Relaxed structures from a DFT study of Sn on Pt's site at the 1/2⟨110⟩ 60° dislocation in Pt (Fm-3m)

They can include metastable forms and reference structures, such as a clean host or a free molecule. Learned potentials proposed many of the starting structures, and made any amorphous part.

The defect in the dipole's cell (Pt629Sn), relaxed in PBEsol with the first 423 atoms held:
630
Lattice="42.2779 0 -0.6929 1.1936 27.1104 0.6847 0 0 8.3149" pbc="T T T"
Pt 40.86 10.074 -0.264
Pt 42.398 12.442 -0.335
Pt 39.259 14.587 -0.259
Pt 14.929 1.365 -0.198
Pt 39.349 7.726 -0.17
Pt 36.134 9.88 -0.16
Pt 37.696 12.225 -0.211
Pt 41.211 3.319 -0.053
Pt 37.839 5.403 -0.083
Pt 34.557 14.402 -0.139
Pt 34.724 0.798 -0.013
Pt 39.685 1.034 0.012
Pt 36.293 3.096 -0.031
Pt 32.961 19.008 -0.016
Pt 28.44 18.987 0.079
Pt 30.981 21.285 0.077
Pt 6.497 8.136 0.16
Pt 23.827 19.183 0.162
Pt 19.104 19.406 0.208
Pt 25.807 21.382 0.175
Pt 20.867 21.591 0.25
Pt 27.601 23.53 0.167
Pt 3.283 10.302 0.276
Pt 32.673 23.462 0.268
Pt 22.611 23.738 0.27
Pt 1.832 7.935 0.397
Pt 3.902 3.552 0.641
Pt 0.425 5.613 0.55
Pt 34.325 25.638 0.584
Pt 2.385 1.282 0.67
Pt 5.384 5.79 0.67
Pt 7.409 1.505 0.841
Pt 36.349 21.351 0.757
Pt 37.831 23.591 0.782
Pt 42.799 23.824 0.782
Pt 39.347 25.862 0.753
Pt 41.306 21.53 0.872
Pt 39.896 19.208 1.022
Pt 40.049 12.33 1.115
Pt 41.607 14.702 1.062
Pt 38.444 16.842 1.143
Pt 12.444 1.446 1.191
Pt 9.064 3.68 1.159
Pt 41.734 7.829 1.162
Pt 38.498 9.97 1.181
Pt 35.341 12.139 1.224
Pt 36.91 14.479 1.191
Pt 14.135 3.605 1.255
Pt 40.266 5.507 1.277
Pt 10.762 5.854 1.346
Pt 36.963 7.631 1.253
Pt 13.284 8.148 1.343
Pt 33.757 16.672 1.294
Pt 35.228 19.006 1.259
Pt 37.2 0.908 1.405
Pt 42.171 1.156 1.377
Pt 38.747 3.204 1.353
Pt 8.763 8.133 1.436
Pt 30.706 18.963 1.42
Pt 2.049 26.11 1.411
Pt 7.009 26.345 1.436
Pt 10.299 10.499 1.458
Pt 11.866 12.784 1.473
Pt 13.451 15.044 1.499
Pt 8.742 15.061 1.545
Pt 15.062 17.283 1.539
Pt 10.327 17.362 1.539
Pt 26.149 19.072 1.509
Pt 7.154 19.589 1.536
Pt 28.346 21.308 1.51
Pt 3.893 21.74 1.505
Pt 8.726 21.892 1.52
Pt 30.121 23.47 1.534
Pt 5.439 24.047 1.453
Pt 5.625 10.413 1.583
Pt 7.17 12.741 1.56
Pt 4.032 14.919 1.631
Pt 5.595 17.263 1.58
Pt 21.477 19.298 1.577
Pt 2.381 19.417 1.591
Pt 16.719 19.502 1.596
Pt 11.931 19.631 1.558
Pt 33.658 21.317 1.557
Pt 23.322 21.483 1.603
Pt 13.566 21.857 1.617
Pt 25.098 23.625 1.606
Pt 10.327 24.161 1.561
Pt 4.186 8.041 1.68
Pt 0.937 10.184 1.742
Pt 2.468 12.557 1.679
Pt 0.869 17.07 1.684
Pt 18.426 21.693 1.653
Pt 20.14 23.853 1.695
Pt 15.229 24.049 1.711
Pt 11.971 26.372 1.709
Pt 16.908 26.219 1.792
Pt 2.878 5.714 1.933
Pt 1.406 3.435 2.005
Pt 35.275 23.471 2.022
Pt 4.893 1.414 2.082
Pt 36.84 25.73 2.113
Pt 41.839 25.987 2.124
Pt 6.46 3.672 2.175
Pt 40.326 23.708 2.189
Pt 42.273 19.314 2.337
Pt 38.853 21.428 2.261
Pt 42.398 12.442 2.437
Pt 40.791 16.959 2.449
Pt 9.943 1.492 2.474
Pt 40.859 10.074 2.507
Pt 39.259 14.587 2.513
Pt 37.541 19.102 2.509
Pt 14.929 1.365 2.573
Pt 8.079 5.824 2.644
Pt 39.349 7.726 2.602
Pt 36.134 9.88 2.612
Pt 37.696 12.225 2.561
Pt 34.557 14.402 2.632
Pt 36.102 16.73 2.608
Pt 36.293 3.096 2.741
Pt 41.211 3.319 2.719
Pt 11.615 3.668 2.662
Pt 37.839 5.403 2.688
Pt 13.394 5.828 2.683
Pt 34.724 0.798 2.759
Pt 39.685 1.034 2.783
Pt 11.017 8.177 2.773
Pt 12.629 10.482 2.798
Pt 14.214 12.732 2.826
Pt 32.961 19.008 2.756
Pt 30.98 21.285 2.848
Pt 2.986 23.939 2.84
Pt 4.534 26.236 2.789
Pt 6.497 8.136 2.932
Pt 7.97 10.47 2.898
Pt 9.519 12.784 2.899
Pt 15.803 14.967 2.87
Pt 11.096 15.078 2.904
Pt 17.423 17.193 2.923
Pt 7.96 17.331 2.938
Pt 12.695 17.344 2.923
Pt 28.44 18.987 2.851
Pt 23.827 19.183 2.934
Pt 4.767 19.512 2.939
Pt 9.541 19.634 2.925
Pt 25.807 21.382 2.947
Pt 1.466 21.637 2.916
Pt 6.312 21.83 2.886
Pt 11.142 21.902 2.95
Pt 27.601 23.53 2.939
Pt 7.883 24.131 2.87
Pt 9.486 26.403 2.935
Pt 3.283 10.302 3.048
Pt 4.817 12.664 3.001
Pt 6.387 15.004 2.968
Pt 3.231 17.173 3.01
Pt 19.104 19.406 2.98
Pt 14.325 19.58 2.967
Pt 20.867 21.591 3.021
Pt 15.994 21.783 3.035
Pt 32.672 23.462 3.04
Pt 22.611 23.738 3.042
Pt 12.779 24.121 3.044
Pt 1.679 14.814 3.077
Pt 17.681 23.958 3.103
Pt 1.832 7.935 3.169
Pt 14.443 26.308 3.173
Pt 0.425 5.613 3.322
Pt 2.385 1.282 3.441
Pt 3.902 3.552 3.412
Pt 5.385 5.79 3.442
Pt 34.325 25.638 3.356
Pt 36.348 21.351 3.529
Pt 39.347 25.862 3.524
Pt 7.409 1.505 3.613
Pt 41.306 21.53 3.643
Pt 37.831 23.591 3.554
Pt 42.799 23.824 3.553
Pt 41.607 14.702 3.833
Pt 39.896 19.208 3.794
Pt 9.064 3.68 3.931
Pt 41.734 7.829 3.933
Pt 40.049 12.33 3.886
Pt 38.444 16.842 3.915
Pt 12.444 1.446 3.963
Pt 14.135 3.605 4.027
Pt 40.266 5.507 4.048
Pt 36.963 7.631 4.025
Pt 38.498 9.97 3.953
Pt 35.341 12.139 3.996
Pt 36.91 14.479 3.962
Pt 35.228 19.006 4.031
Pt 42.171 1.156 4.149
Pt 38.747 3.204 4.125
Pt 10.763 5.854 4.118
Pt 13.284 8.148 4.114
Pt 33.757 16.672 4.065
Pt 37.2 0.908 4.177
Pt 8.763 8.133 4.208
Pt 10.299 10.499 4.23
Pt 11.866 12.784 4.245
Pt 30.706 18.963 4.192
Pt 5.439 24.047 4.225
Pt 2.049 26.11 4.182
Pt 7.009 26.345 4.208
Pt 7.17 12.741 4.331
Pt 13.451 15.044 4.271
Pt 8.742 15.061 4.316
Pt 15.062 17.283 4.311
Pt 10.327 17.362 4.311
Pt 26.149 19.072 4.281
Pt 21.477 19.298 4.349
Pt 7.153 19.589 4.308
Pt 11.931 19.631 4.33
Pt 28.345 21.308 4.282
Pt 33.657 21.317 4.329
Pt 3.893 21.74 4.277
Pt 8.726 21.892 4.292
Pt 30.12 23.47 4.306
Pt 10.327 24.161 4.332
Pt 5.625 10.413 4.355
Pt 2.468 12.557 4.45
Pt 4.032 14.919 4.403
Pt 5.595 17.263 4.352
Pt 2.381 19.417 4.362
Pt 16.719 19.502 4.367
Pt 23.322 21.483 4.375
Pt 18.426 21.693 4.425
Pt 13.566 21.857 4.389
Pt 25.097 23.625 4.377
Pt 4.186 8.041 4.452
Pt 0.937 10.184 4.514
Pt 0.869 17.07 4.456
Pt 20.14 23.853 4.467
Pt 15.229 24.049 4.482
Pt 11.971 26.372 4.48
Pt 16.908 26.219 4.564
Pt 2.878 5.714 4.705
Pt 1.406 3.435 4.777
Pt 35.275 23.471 4.794
Pt 4.894 1.414 4.854
Pt 6.46 3.672 4.947
Pt 36.84 25.729 4.884
Pt 41.839 25.987 4.895
Pt 38.853 21.428 5.033
Pt 40.325 23.708 4.96
Pt 42.273 19.314 5.109
Pt 9.943 1.492 5.246
Pt 42.398 12.442 5.208
Pt 40.791 16.959 5.22
Pt 14.929 1.365 5.345
Pt 40.859 10.074 5.279
Pt 37.696 12.225 5.332
Pt 39.259 14.587 5.284
Pt 37.541 19.102 5.281
Pt 11.615 3.668 5.433
Pt 8.079 5.824 5.416
Pt 39.349 7.726 5.373
Pt 36.134 9.88 5.384
Pt 34.557 14.402 5.404
Pt 36.102 16.73 5.38
Pt 34.724 0.798 5.53
Pt 36.293 3.096 5.513
Pt 41.211 3.319 5.491
Pt 37.839 5.403 5.46
Pt 13.394 5.828 5.455
Pt 11.017 8.177 5.545
Pt 32.961 19.008 5.528
Pt 39.685 1.034 5.555
Pt 12.629 10.482 5.569
Pt 14.214 12.732 5.597
Pt 15.803 14.967 5.641
Pt 28.44 18.987 5.622
Pt 30.98 21.285 5.62
Pt 2.986 23.939 5.612
Pt 7.883 24.131 5.642
Pt 4.534 26.236 5.56
Pt 6.497 8.136 5.703
Pt 7.97 10.47 5.67
Pt 9.519 12.784 5.67
Pt 6.387 15.004 5.739
Pt 11.096 15.078 5.675
Pt 17.423 17.193 5.695
Pt 7.96 17.331 5.71
Pt 12.695 17.344 5.695
Pt 23.827 19.183 5.705
Pt 4.767 19.512 5.711
Pt 9.541 19.634 5.697
Pt 14.325 19.58 5.739
Pt 25.806 21.382 5.718
Pt 1.465 21.637 5.688
Pt 6.312 21.83 5.658
Pt 11.142 21.902 5.722
Pt 27.6 23.529 5.711
Pt 9.486 26.403 5.706
Pt 3.283 10.302 5.819
Pt 4.817 12.664 5.772
Pt 1.679 14.814 5.848
Pt 3.231 17.173 5.782
Pt 19.104 19.406 5.751
Pt 20.867 21.591 5.793
Pt 15.994 21.783 5.807
Pt 32.672 23.462 5.812
Pt 22.61 23.738 5.813
Pt 12.779 24.121 5.815
Pt 1.832 7.935 5.94
Pt 17.68 23.958 5.875
Pt 14.443 26.308 5.944
Pt 0.425 5.613 6.093
Pt 34.325 25.638 6.127
Pt 2.385 1.282 6.213
Pt 3.902 3.552 6.184
Pt 5.385 5.79 6.213
Pt 36.348 21.351 6.3
Pt 37.831 23.591 6.326
Pt 42.799 23.824 6.325
Pt 39.347 25.862 6.296
Pt 7.409 1.505 6.384
Pt 41.306 21.53 6.415
Pt 41.607 14.702 6.605
Pt 39.896 19.208 6.565
Pt 12.444 1.446 6.735
Pt 9.064 3.68 6.702
Pt 41.734 7.829 6.705
Pt 38.498 9.97 6.725
Pt 40.049 12.33 6.658
Pt 36.91 14.479 6.734
Pt 38.444 16.842 6.686
Pt 14.135 3.605 6.798
Pt 40.266 5.507 6.82
Pt 36.963 7.631 6.797
Pt 35.341 12.139 6.768
Pt 33.757 16.672 6.837
Pt 35.228 19.006 6.802
Pt 37.2 0.908 6.948
Pt 42.171 1.156 6.921
Pt 38.747 3.204 6.897
Pt 10.762 5.854 6.889
Pt 13.284 8.148 6.886
Pt 8.763 8.133 6.98
Pt 10.299 10.499 7.002
Pt 11.866 12.784 7.017
Pt 13.451 15.044 7.042
Pt 30.706 18.962 6.963
Pt 3.893 21.74 7.048
Pt 5.439 24.047 6.996
Pt 2.049 26.11 6.954
Pt 7.009 26.345 6.979
Pt 5.625 10.413 7.126
Pt 7.17 12.741 7.103
Pt 8.742 15.061 7.088
Pt 5.595 17.263 7.123
Pt 15.062 17.283 7.083
Pt 10.327 17.362 7.083
Pt 26.149 19.072 7.053
Pt 21.477 19.298 7.12
Pt 2.381 19.417 7.134
Pt 16.719 19.502 7.139
Pt 7.153 19.589 7.08
Pt 11.931 19.631 7.101
Pt 28.345 21.308 7.054
Pt 33.657 21.317 7.101
Pt 23.322 21.483 7.147
Pt 8.726 21.892 7.063
Pt 30.12 23.47 7.078
Pt 25.097 23.625 7.149
Pt 10.327 24.161 7.104
Pt 4.186 8.041 7.224
Pt 2.468 12.557 7.222
Pt 4.032 14.919 7.174
Pt 0.869 17.07 7.227
Pt 18.426 21.693 7.196
Pt 13.566 21.857 7.16
Pt 20.14 23.853 7.239
Pt 0.937 10.184 7.286
Pt 15.229 24.049 7.254
Pt 16.908 26.219 7.336
Pt 11.971 26.372 7.252
Pt 1.406 3.435 7.549
Pt 2.878 5.714 7.477
Pt 4.893 1.414 7.625
Pt 35.275 23.471 7.566
Pt 6.46 3.672 7.718
Pt 40.325 23.708 7.732
Pt 36.84 25.729 7.656
Pt 41.839 25.987 7.667
Pt 38.853 21.428 7.804
Pt 42.273 19.314 7.88
Pt 9.943 1.492 8.018
Pt 40.791 16.959 7.992
Pt 37.541 19.102 8.053
Pt 11.615 3.668 8.205
Pt 8.079 5.824 8.187
Pt 13.393 5.828 8.227
Pt 36.102 16.73 8.152
Pt 11.017 8.177 8.317
Pt 12.629 10.482 8.341
Pt 4.533 26.236 8.332
Pt 7.97 10.47 8.442
Pt 14.214 12.732 8.369
Pt 9.519 12.784 8.442
Pt 15.803 14.967 8.413
Pt 11.096 15.078 8.447
Pt 6.312 21.83 8.429
Pt 2.986 23.939 8.384
Pt 7.883 24.131 8.414
Pt 4.817 12.664 8.544
Pt 6.387 15.004 8.511
Pt 17.423 17.193 8.467
Pt 7.96 17.331 8.482
Pt 12.695 17.344 8.467
Pt 4.767 19.512 8.483
Pt 9.541 19.634 8.468
Pt 14.325 19.58 8.511
Pt 1.465 21.637 8.46
Pt 11.142 21.902 8.493
Pt 9.485 26.403 8.478
Pt 1.679 14.814 8.62
Pt 3.231 17.173 8.554
Pt 15.994 21.783 8.578
Pt 17.68 23.958 8.647
Pt 12.779 24.121 8.587
Pt 14.443 26.308 8.716
Pt 24.83 0.91 -0.374
Pt 29.767 0.762 -0.284
Pt 19.887 1.14 -0.296
Pt 26.516 3.067 -0.299
Pt 28.172 5.278 -0.198
Pt 23.308 5.44 -0.235
Pt 25.012 7.634 -0.168
Pt 31.408 2.979 -0.139
Pt 33.011 5.249 -0.097
Pt 29.823 7.507 -0.143
Pt 34.583 7.553 -0.114
Pt 31.408 9.78 -0.118
Pt 26.669 9.856 -0.12
Pt 28.278 12.094 -0.077
Pt 32.986 12.082 -0.124
Pt 23.571 12.294 -0.05
Pt 29.862 14.355 -0.052
Pt 25.169 14.504 0.01
Pt 31.429 16.642 -0.038
Pt 20.488 14.744 0.062
Pt 26.769 16.728 0.052
Pt 22.11 16.967 0.12
Pt 29.294 25.686 0.233
Pt 24.326 25.874 0.277
Pt 19.375 26.111 0.374
Pt 27.294 0.821 1.022
Pt 22.359 1.019 1.042
Pt 17.406 1.257 1.141
Pt 28.956 3.013 1.149
Pt 24.055 3.171 1.086
Pt 19.122 3.393 1.147
Pt 30.595 5.237 1.242
Pt 25.745 5.337 1.152
Pt 20.866 5.542 1.17
Pt 15.928 5.75 1.245
Pt 27.42 7.555 1.221
Pt 22.609 7.731 1.209
Pt 32.249 0.739 1.26
Pt 33.849 3.011 1.324
Pt 35.421 5.311 1.308
Pt 32.197 7.508 1.269
Pt 17.891 7.948 1.262
Pt 29.038 9.796 1.27
Pt 33.771 9.812 1.255
Pt 24.3 9.954 1.267
Pt 19.611 10.169 1.301
Pt 30.633 12.065 1.289
Pt 25.925 12.171 1.324
Pt 32.21 14.358 1.293
Pt 14.956 10.408 1.369
Pt 21.234 12.396 1.36
Pt 16.558 12.637 1.411
Pt 27.515 14.407 1.367
Pt 22.828 14.619 1.424
Pt 29.098 16.659 1.394
Pt 18.148 14.861 1.467
Pt 24.441 16.84 1.476
Pt 19.771 17.084 1.526
Pt 26.806 25.768 1.619
Pt 31.794 25.646 1.723
Pt 21.848 25.991 1.713
Pt 24.826 0.913 2.399
Pt 29.764 0.763 2.486
Pt 19.876 1.131 2.475
Pt 26.506 3.081 2.482
Pt 21.579 3.263 2.493
Pt 23.297 5.429 2.538
Pt 31.405 2.98 2.632
Pt 16.637 3.507 2.586
Pt 28.174 5.274 2.576
Pt 18.412 5.649 2.588
Pt 29.806 7.508 2.635
Sn 25.011 7.634 2.601
Pt 20.245 7.836 2.618
Pt 32.987 12.082 2.648
Pt 33.008 5.249 2.673
Pt 34.58 7.553 2.656
Pt 15.572 8.061 2.684
Pt 31.404 9.78 2.654
Pt 26.673 9.859 2.656
Pt 21.946 10.055 2.669
Pt 17.282 10.294 2.717
Pt 28.286 12.11 2.695
Pt 23.576 12.276 2.727
Pt 29.867 14.365 2.719
Pt 31.429 16.644 2.734
Pt 18.897 12.517 2.769
Pt 25.17 14.497 2.782
Pt 20.489 14.741 2.832
Pt 26.769 16.728 2.824
Pt 22.11 16.963 2.891
Pt 29.293 25.688 3.003
Pt 24.325 25.874 3.048
Pt 19.373 26.11 3.146
Pt 27.294 0.821 3.79
Pt 22.357 1.018 3.815
Pt 17.407 1.258 3.915
Pt 28.957 3.012 3.923
Pt 24.052 3.17 3.86
Pt 19.122 3.393 3.921
Pt 25.744 5.339 3.934
Pt 20.865 5.542 3.943
Pt 32.249 0.739 4.031
Pt 30.594 5.238 4.016
Pt 15.928 5.75 4.016
Pt 32.197 7.508 4.038
Pt 27.424 7.554 4.005
Pt 22.611 7.731 3.993
Pt 17.891 7.948 4.03
Pt 29.038 9.796 4.043
Pt 33.771 9.813 4.026
Pt 33.85 3.011 4.095
Pt 35.422 5.312 4.079
Pt 24.298 9.959 4.052
Pt 19.61 10.17 4.075
Pt 14.957 10.408 4.14
Pt 30.634 12.065 4.061
Pt 25.925 12.171 4.097
Pt 21.235 12.396 4.133
Pt 27.515 14.406 4.139
Pt 32.21 14.359 4.065
Pt 16.558 12.637 4.181
Pt 22.828 14.619 4.194
Pt 18.148 14.862 4.238
Pt 29.098 16.657 4.167
Pt 24.441 16.84 4.247
Pt 19.771 17.085 4.297
Pt 26.805 25.767 4.39
Pt 31.794 25.646 4.494
Pt 21.847 25.991 4.485
Pt 24.829 0.909 5.17
Pt 19.887 1.139 5.247
Pt 29.767 0.762 5.257
Pt 26.517 3.065 5.261
Pt 21.596 3.279 5.266
Pt 28.172 5.277 5.349
Pt 23.306 5.438 5.314
Pt 31.408 2.979 5.404
Pt 16.639 3.508 5.358
Pt 33.011 5.249 5.444
Pt 18.409 5.649 5.36
Pt 29.823 7.508 5.415
Pt 25.012 7.634 5.366
Pt 34.583 7.554 5.427
Pt 20.23 7.837 5.397
Pt 31.408 9.78 5.425
Pt 26.668 9.855 5.429
Pt 21.949 10.056 5.443
Pt 32.986 12.082 5.419
Pt 15.57 8.06 5.454
Pt 17.281 10.295 5.488
Pt 28.278 12.093 5.467
Pt 23.572 12.292 5.506
Pt 18.896 12.52 5.541
Pt 29.862 14.355 5.491
Pt 31.429 16.642 5.506
Pt 25.169 14.503 5.555
Pt 20.488 14.744 5.603
Pt 26.769 16.727 5.596
Pt 22.11 16.967 5.662
Pt 29.294 25.686 5.774
Pt 24.325 25.873 5.82
Pt 19.375 26.111 5.918
Pt 27.302 0.808 6.563
Pt 22.362 1.021 6.586
Pt 24.062 3.172 6.63
Pt 17.41 1.259 6.685
Pt 28.961 3.011 6.693
Pt 19.126 3.395 6.691
Pt 25.743 5.349 6.702
Pt 20.864 5.545 6.714
Pt 32.25 0.738 6.803
Pt 30.599 5.235 6.786
Pt 15.924 5.749 6.788
Pt 32.212 7.508 6.811
Pt 27.411 7.556 6.769
Pt 22.62 7.731 6.759
Pt 17.879 7.948 6.803
Pt 29.04 9.791 6.813
Pt 33.773 9.815 6.798
Pt 24.302 9.947 6.815
Pt 19.609 10.174 6.846
Pt 30.632 12.062 6.833
Pt 32.209 14.358 6.836
Pt 33.85 3.011 6.867
Pt 35.422 5.312 6.851
Pt 14.956 10.408 6.912
Pt 25.922 12.172 6.868
Pt 21.232 12.401 6.904
Pt 27.514 14.404 6.91
Pt 29.098 16.655 6.938
Pt 16.557 12.637 6.954
Pt 22.825 14.633 6.966
Pt 18.148 14.862 7.01
Pt 24.442 16.845 7.019
Pt 19.771 17.085 7.069
Pt 26.805 25.765 7.162
Pt 31.794 25.646 7.266
Pt 21.849 25.993 7.257
Pt 21.597 3.28 8.037
Pt 16.638 3.508 8.129
Pt 18.408 5.649 8.131
Pt 20.229 7.836 8.152
Pt 15.57 8.06 8.228
Pt 21.949 10.056 8.21
Pt 17.281 10.294 8.261
Pt 18.896 12.519 8.313

The defect in the perfect supercell (Pt242Sn), relaxed in PBEsol with the first 39 atoms held:
243
Lattice="21.6026 0 1.3858 12.0015 20.3671 1.3858 0 0 8.3149" pbc="T T T"
Pt 7.201 6.789 1.386
Pt 8.801 9.052 1.386
Pt 8.001 4.526 2.772
Pt 9.601 6.789 2.772
Pt 6.401 9.052 2.772
Pt 11.201 9.052 2.772
Pt 25.603 9.052 2.772
Pt 17.602 11.315 2.772
Pt 22.403 11.315 2.772
Pt 19.202 13.578 2.772
Pt 20.803 15.841 2.772
Pt 7.201 6.789 4.157
Pt 8.801 9.052 4.157
Pt 20.002 11.315 4.157
Pt 21.603 13.578 4.157
Pt 8.001 4.526 5.543
Pt 9.601 6.789 5.543
Pt 6.401 9.052 5.543
Pt 11.201 9.052 5.543
Pt 25.603 9.052 5.543
Pt 17.602 11.315 5.543
Pt 22.403 11.315 5.543
Pt 19.202 13.578 5.543
Pt 20.803 15.841 5.543
Pt 7.201 6.789 6.929
Pt 8.801 9.052 6.929
Pt 20.002 11.315 6.929
Pt 21.603 13.578 6.929
Pt 8.001 4.526 8.315
Pt 9.601 6.789 8.315
Pt 6.401 9.052 8.315
Pt 11.201 9.052 8.315
Pt 25.603 9.052 8.315
Pt 17.602 11.315 8.315
Pt 22.403 11.315 8.315
Pt 19.202 13.578 8.315
Pt 20.803 15.841 8.315
Pt 20.002 11.315 9.701
Pt 21.603 13.578 9.701
Pt 0.015 -0.002 0.007
Pt 2.422 -0.001 1.394
Pt 7.207 0.001 1.385
Pt 11.996 0 1.384
Pt 16.788 0.001 1.391
Pt 4.006 2.264 1.387
Pt 8.803 2.265 1.385
Pt 13.599 2.263 1.386
Pt 18.396 2.277 1.39
Pt 5.601 4.527 1.386
Pt 10.402 4.527 1.385
Pt 15.202 4.53 1.386
Pt 12.001 6.789 1.385
Pt 16.8 6.796 1.384
Pt 13.6 9.053 1.385
Pt 10.401 11.313 1.386
Pt 15.203 11.315 1.386
Pt 12.003 13.571 1.385
Pt 13.603 15.837 1.388
Pt 0.004 -0.002 2.773
Pt 4.822 0 2.772
Pt 9.598 0 2.771
Pt 14.38 0.001 2.779
Pt 19.205 -0.001 2.768
Pt 1.605 2.26 2.772
Pt 6.406 2.266 2.772
Pt 11.199 2.265 2.77
Pt 15.998 2.266 2.772
Pt 20.805 2.267 2.775
Pt 3.201 4.526 2.772
Pt 12.801 4.527 2.771
Pt 17.595 4.547 2.778
Pt 22.403 4.527 2.772
Pt 4.8 6.789 2.772
Pt 14.399 6.792 2.77
Pt 19.202 6.795 2.772
Pt 24.004 6.79 2.772
Pt 16 9.058 2.771
Pt 20.804 9.052 2.772
Pt 8 11.315 2.772
Pt 12.803 11.31 2.771
Pt 27.203 11.313 2.772
Pt 9.602 13.572 2.773
Pt 14.404 13.575 2.771
Pt 24.002 13.577 2.772
Pt 28.802 13.575 2.772
Pt 11.21 15.82 2.78
Pt 16.003 15.84 2.772
Pt 25.603 15.839 2.772
Pt 30.404 15.837 2.773
Pt 12.807 18.1 2.776
Pt 17.607 18.103 2.771
Pt 22.402 18.103 2.771
Pt 27.202 18.103 2.772
Pt 32.013 18.089 2.779
Pt 2.422 -0.001 4.151
Pt 7.204 0 4.159
Pt 11.98 0 4.157
Pt 16.798 0.002 4.156
Pt 4.005 2.264 4.157
Pt 8.802 2.264 4.158
Pt 13.594 2.265 4.157
Pt 18.4 2.269 4.156
Pt 5.6 4.527 4.157
Pt 10.401 4.527 4.157
Pt 15.197 4.531 4.156
Pt 19.999 4.531 4.157
Pt 12 6.789 4.157
Pt 16.795 6.809 4.157
Pt 21.603 6.79 4.157
Pt 13.601 9.05 4.157
Pt 18.403 9.057 4.157
Pt 23.203 9.052 4.158
Pt 10.4 11.31 4.158
Pt 15.202 11.317 4.158
Pt 24.803 11.315 4.158
Pt 12.008 13.558 4.158
Pt 16.803 13.579 4.158
Pt 26.403 13.578 4.157
Pt 13.606 15.836 4.159
Pt 18.403 15.84 4.158
Pt 23.204 15.84 4.157
Pt 28.004 15.841 4.158
Pt 15.209 18.102 4.158
Pt 20.002 18.103 4.157
Pt 24.799 18.103 4.157
Pt 29.603 18.101 4.159
Pt 0.014 -0.001 5.538
Pt 4.807 0 5.545
Pt 9.595 -0.001 5.544
Pt 14.38 0.001 5.535
Pt 19.2 0.001 5.548
Pt 1.602 2.264 5.543
Pt 6.402 2.264 5.544
Pt 11.197 2.264 5.544
Pt 15.997 2.267 5.539
Pt 20.803 2.266 5.541
Pt 3.201 4.528 5.543
Pt 12.8 4.527 5.543
Pt 17.594 4.548 5.535
Pt 22.403 4.526 5.543
Pt 4.802 6.79 5.543
Pt 14.399 6.792 5.544
Pt 19.201 6.795 5.542
Pt 24.003 6.789 5.544
Pt 16 9.057 5.544
Pt 20.803 9.053 5.543
Pt 8 11.315 5.543
Pt 12.803 11.309 5.544
Pt 27.203 11.315 5.543
Pt 9.601 13.572 5.543
Pt 14.404 13.575 5.545
Pt 24.003 13.578 5.543
Pt 28.803 13.577 5.543
Pt 11.209 15.82 5.537
Pt 16.003 15.84 5.544
Pt 25.603 15.841 5.543
Pt 30.407 15.836 5.543
Pt 12.806 18.101 5.543
Pt 17.605 18.102 5.545
Pt 22.398 18.101 5.543
Pt 27.199 18.107 5.542
Pt 32.006 18.098 5.545
Pt 2.405 0 6.929
Pt 7.202 0 6.93
Pt 11.995 -0.001 6.93
Pt 16.787 0.002 6.922
Pt 4.001 2.264 6.929
Pt 8.8 2.264 6.929
Pt 13.597 2.263 6.927
Pt 18.393 2.278 6.922
Pt 5.601 4.527 6.929
Pt 10.402 4.527 6.929
Pt 15.201 4.53 6.927
Pt 20.002 4.53 6.928
Pt 12 6.789 6.929
Pt 16.8 6.796 6.93
Pt 21.604 6.792 6.928
Pt 13.6 9.052 6.93
Pt 18.402 9.054 6.929
Pt 23.203 9.054 6.928
Pt 10.401 11.313 6.93
Pt 15.203 11.314 6.93
Pt 24.803 11.315 6.928
Pt 12.003 13.571 6.931
Pt 16.802 13.578 6.93
Pt 26.403 13.577 6.929
Pt 13.602 15.837 6.929
Pt 18.402 15.84 6.93
Pt 23.203 15.84 6.929
Pt 28.003 15.84 6.928
Pt 15.205 18.104 6.929
Pt 20.001 18.102 6.93
Pt 24.798 18.103 6.928
Pt 29.601 18.1 6.926
Pt 4.807 0 8.314
Pt 9.6 0 8.314
Pt 14.397 0 8.315
Sn 19.202 0 8.315
Pt 1.603 2.264 8.316
Pt 6.402 2.264 8.315
Pt 11.2 2.264 8.315
Pt 15.994 2.268 8.313
Pt 20.808 2.272 8.315
Pt 3.203 4.528 8.315
Pt 12.803 4.526 8.314
Pt 17.6 4.532 8.314
Pt 22.413 4.541 8.315
Pt 4.803 6.79 8.316
Pt 14.4 6.791 8.314
Pt 19.203 6.79 8.315
Pt 24.009 6.798 8.315
Pt 16.001 9.054 8.315
Pt 20.803 9.053 8.315
Pt 8 11.314 8.315
Pt 12.803 11.313 8.315
Pt 27.202 11.312 8.314
Pt 9.6 13.577 8.315
Pt 14.403 13.576 8.315
Pt 24.001 13.577 8.314
Pt 28.802 13.575 8.315
Pt 11.203 15.835 8.315
Pt 16 15.841 8.316
Pt 25.601 15.839 8.314
Pt 30.403 15.838 8.314
Pt 12.81 18.099 8.316
Pt 17.604 18.103 8.315
Pt 22.401 18.103 8.315
Pt 27.201 18.103 8.313
Pt 32.01 18.09 8.31
Pt 20.003 4.529 9.701
Pt 21.604 6.792 9.701
Pt 18.402 9.054 9.7
Pt 23.203 9.055 9.701
Pt 24.802 11.314 9.701
Pt 16.803 13.578 9.701
Pt 26.397 13.569 9.7
Pt 18.402 15.84 9.701
Pt 23.203 15.84 9.701
Pt 27.993 15.826 9.7
Pt 15.206 18.104 9.702
Pt 20.003 18.103 9.701
Pt 24.803 18.104 9.7
Pt 29.599 18.096 9.7
